Computed values

orthorhombic ScCu [No. 62], (210) surface; r2SCAN meta-GGA; surface energy 1.44 J m⁻²
monoclinic Cu<sub>2</sub>HgSiSeS<sub>3</sub> [No. 8], (010) surface; the study of adsorption in HSE06+D4 (starting from r2SCAN's structures) (remark: at this coverage); ΔE_H* (HSE06+D4) 0.43 eV
hexagonal Nb<sub>2</sub>CP [No. 194], (10-12) surface; DFT (PBEsol); work function 3.60 eV
W5InB18 [P3m1]; r2SCAN meta-GGA; volume 9.6 A^3/atom
OsAl2 [I4/mmm]; r2SCAN-L; volume 13.8 A^3/atom
orthorhombic CuCrVS<sub>4</sub> [No. 74]; r2SCAN meta-GGA (remark: with most of the surface rearranged); elongation of the equilibrium crystal shape 1.04; flatness of the Wulff polyhedron 1.111; area fraction of the dominant facet family in the Wulff shape 45 %; mean specific surface energy of the Wulff polyhedron 0.68 J m⁻²; formation energy of a 5 nm nanoparticle -0.853 eV/atom
CaY2BeO5 [Pna21], (011) surface; r2SCAN meta-GGA (remark: may be polar); surface energy 1.42 J m⁻²
tetragonal PbTb5Te4 [I4/m], neutral point defect Va_{Te}; r2SCAN+rVV10 (remark: 4f moments left out); vacancy-induced change in total magnetic moment 0.00 μB
orthorhombic MgTa<sub>2</sub>N<sub>4</sub> [No. 63], temperature: 1600; PET-MAD; max(α<sub>a</sub>, α<sub>b</sub>, α<sub>c</sub>) − min(α<sub>a</sub>, α<sub>b</sub>, α<sub>c</sub>) for 300–1600 K (MD, universal ML potential) 3.7 ppm/°C
trigonal TiTcGa [No. 164]; r2SCAN meta-GGA; ΔE<sub>f</sub> -0.41 eV/atom
orthorhombic K<sub>2</sub>Li<sub>2</sub>SnTe<sub>4</sub> [No. 42]; r2SCAN+rVV10; crystallographic density D<sub>x</sub> 4.26 g/cm^3; energy relative to the most stable decomposition products 7 meV/atom; cohesive energy (E<sub>coh</sub>) 3.01 eV/atom
monoclinic SnSiO<sub>3</sub> [No. 13]; r2SCAN meta-GGA; magnetic moment 0.00 μ_B/atom
rhombohedral YInTe<sub>2</sub> [No. 160]; r2SCAN+rVV10; volume 33.7 A^3/atom
rhombohedral Ba<sub>7</sub>Ru<sub>4</sub>O<sub>15</sub>Br<sub>2</sub> [No. 166]; r2SCAN meta-GGA (remark: the magnetic order is undecided); largest site-resolved magnetic moment 1.40 μB; μ_0M_s 0.05 T; magnitude of the spin polarization at the Fermi level 100 %; energy of the lowest non-ferromagnetic order relative to the ferromagnetic state -16 meV per magnetic atom
tetragonal MgZnSe<sub>2</sub> [No. 115], Li<sub>Mg</sub> center; the study of a defect (r2SCAN+rVV10, against HSE06's band edges, with one trapped carrier's self-interaction removed); dopant formation energy ΔE<sub>f</sub> at E<sub>F</sub> = E<sub>VBM</sub> + E<sub>g</sub>/2 0.13 eV
cementite-type Cr<sub>3</sub>C; DFT (PBEsol); magnetic moment 0.00 μ_B/atom